First-principles data

## WGaCl₆ in F4̄3m, no. 216
SOGGA results
density of states within about 0.2 eV of the Fermi energy: 0.836 states/eV per atom

## PdB in I4₁/amd, no. 141, using the CoB cell parameters
DFT-PBEsol results
density of states within about 0.2 eV of the Fermi energy: 0.384 states/eV per atom
polycrystalline shear modulus in the Voigt-Reuss-Hill approximation: 194.3 GPa
VRH Young's modulus: 540.1 GPa
C11: 937.0 GPa
C12: 727.4 GPa
C13: 717.3 GPa

## NbMoN₂ in P6̄m2, no. 187
DFT-HSE06 results
density of states within about 0.2 eV of the Fermi energy: 0.377 states/eV per atom
mean Fermi speed: 5.561 10⁵ m/s

## Ba2SrTlO in P4/mmm
BLYP results
density of states within about 0.2 eV of the Fermi energy: 0.703 states/eV per atom

## TiRu2Ni in P4/mmm
LAK results
density of states within about 0.2 eV of the Fermi energy: 0.963 states/eV per atom
mean Fermi speed: 4.009 10⁵ m/s

## CoSn₈ in P6̄2m, no. 189
AM05 results
remark: doubtful
density of states within about 0.2 eV of the Fermi energy: 0.504 states/eV per atom

## HfTa3V4 in P4/mmm, on the lattice of HfTa3Mo4
SG4 results
density of states within about 0.2 eV of the Fermi energy: 1.859 states/eV per atom

## Ti₂PtAl₃ in Cmmm, no. 65
vdW-DF-C09 results
density of states within about 0.2 eV of the Fermi energy: 0.677 states/eV per atom

## CuMo₈ in I4/mmm, no. 139, +1.5% [110] uniaxial strain, lateral dimensions fixed
DFT (LDA) results
density of states within about 0.2 eV of the Fermi energy: 0.803 states/eV per atom

## nickeline (NiAs), +2.25% biaxial strain in (0001), no Poisson relaxation
WC results
density of states within about 0.2 eV of the Fermi energy: 0.643 states/eV per atom
mean Fermi speed: 5.094 10⁵ m/s

## VAu₃ in Pm3̄m, no. 221, using the VRh₃ cell parameters
PBEsol+SOC results
density of states within about 0.2 eV of the Fermi energy: 0.860 states/eV per atom
largest on-site spin moment: 2.360 Bohr magnetons
maximum absolute site-resolved orbital moment m_orb: 0.060 Bohr magnetons

## Zr₂W₃Cr in R3̄m, no. 166
OFR2 results
density of states within about 0.2 eV of the Fermi energy: 0.506 states/eV per atom

## Pd₅NiGe₄ in Pm, no. 6, uniaxial strain ε = +1.5% along [100]
MS0 results
density of states within about 0.2 eV of the Fermi energy: 0.196 states/eV per atom

## Ag₇Cu in C2/m, no. 12
DFT (LDA) results
density of states within about 0.2 eV of the Fermi energy: 0.252 states/eV per atom

## PdV₂Se₆ in C2/m, no. 12
optPBE-vdW results
density of states within about 0.2 eV of the Fermi energy: 0.687 states/eV per atom

## Ca₂ScAuS₆ in Fm3̄m, no. 225
DFT-r2SCAN results
density of states within about 0.2 eV of the Fermi energy: 0.522 states/eV per atom

## AsCu₃ in Pm3̄m, no. 221
DFT-HSE06 results
density of states within about 0.2 eV of the Fermi energy: 0.221 states/eV per atom

## Ag₂InBi₂ in P2₁/m, no. 11
DFT-r2SCAN results
remark: doubtful
density of states within about 0.2 eV of the Fermi energy: 0.410 states/eV per atom

## VNi5Cu2 in I4/mmm, +1.2% biaxial strain in the (001) plane
DFT (LDA) results
density of states within about 0.2 eV of the Fermi energy: 0.677 states/eV per atom

## Ag7Ge in Fm-3m
TPSS results
density of states within about 0.2 eV of the Fermi energy: 0.276 states/eV per atom

## AlB2-type NbB2 in P6/mmm
DFT-PBEsol results
density of states within about 0.2 eV of the Fermi energy: 0.337 states/eV per atom
mean Fermi speed: 8.279 10⁵ m/s
polycrystalline shear modulus in the Voigt-Reuss-Hill approximation: 219.0 GPa
VRH Young's modulus: 529.2 GPa
C11: 617.6 GPa
C12: 123.3 GPa
measured: Young's modulus = 630 GPa

## Ba₂CoO₂Cl₂ in I4/mmm, no. 139
rev-vdW-DF2 results
density of states within about 0.2 eV of the Fermi energy: 0.434 states/eV per atom
spin polarization near the Fermi level: -81.05 %
largest on-site spin moment: 2.192 Bohr magnetons

## NaAuTe₂ in C2/m, no. 12, (001) in-plane biaxial strain of -1%
WC results
remark: doubtful: it relaxed to a cell whose proportions differ from the given one's by over 8%
density of states within about 0.2 eV of the Fermi energy: 0.225 states/eV per atom
mean Fermi speed: 7.474 10⁵ m/s
strain energy per atom: 0.713 meV/atom
average of the two in-plane principal stresses (tension taken as positive): -0.408 GPa

## In3Ag2Co2Sb3 in P3m1, -1.2% uniaxial strain along [1-100]
rev-vdW-DF2 results
density of states within about 0.2 eV of the Fermi energy: 0.597 states/eV per atom
strain energy per atom: 0.411 meV/atom
stress along the uniaxial loading direction (positive for tension): -0.623 GPa